Computed values

Task: estimate the r2SCAN meta-GGA result for a (010) slab of PtPdTe<sub>4</sub> (space group P2<sub>1</sub>/c, no. 14) (slab thickness = 6.8 Å) (remark: doubtful: this method may have relaxed the cell to another structure than the given one).
Answer: electron affinity 4.76 eV

Q: What does DFT (PBEsol) give for a neutral S-on-Se antisite defect in a sheet of WSSe (calculated in a cell of 36 atoms) (remark: doubtful)?
A: The electron affinity is 4.02 eV.

Q: What does r2SCAN+rVV10 give for an isolated sheet of Sb<sub>4</sub>SSe<sub>2</sub>Te<sub>3</sub> (space group Cm, no. 8) (3 monolayers) (remark: doubtful)?
A: The electron affinity is 4.18 eV.

When HfO2 (phase not stated) is measured, the electron affinity is 2.7 eV.
Q: What does r2SCAN meta-GGA give for a (100) slab of hafnium oxide (HfO<sub>2</sub>) (space group P4<sub>2</sub>/nmc, no. 137) (slab thickness = 10.8 Å)?
A: The electron affinity is 1.83 eV.

Task: estimate the HSE06@PBE result for an isolated sheet of MoSTe (remark: doubtful).
Answer: electron affinity 3.04 eV

Task: estimate the DFT (PBE) result for a (10-11) slab of Y<sub>2</sub>TeO<sub>6</sub> (space group R-3, no. 148) (slab thickness = 14.7 Å).
Answer: electron affinity 3.12 eV

Q: What does DFT (PBE) give for a (110) surface slab of indium arsenide (InAs) (~9 Å thick, outermost As replaced by Sb)?
A: The electron affinity is 3.79 eV.

Q: What does DFT (PBE) give for an isolated sheet of HfZrSe<sub>4</sub> (space group C2/m, no. 12) (1-layer slab)?
A: The electron affinity is 5.21 eV.

Q: What does HSE06@PBE give for a sheet of SnGe3S2Se2 (space group Pm) (2 layers) (remark: doubtful)?
A: The electron affinity is 3.55 eV.

Task: estimate the DFT-LDA result for a (110) slab of ZrSnS<sub>4</sub> (space group Imma, no. 74) (slab thickness = 7.6 Å).
Answer: electron affinity 5.45 eV

Task: estimate the HSE06@PBE result for an isolated sheet of Cd<sub>2</sub>I<sub>3</sub>Cl (space group R-3m, no. 166) (3 monolayers).
Answer: electron affinity 4.00 eV

Q: What does PBE+D3(BJ) give for an isolated sheet of platinum disulfide (PtS<sub>2</sub>) (space group P-3m1, no. 164) (5 monolayers)?
A: The electron affinity is 4.90 eV.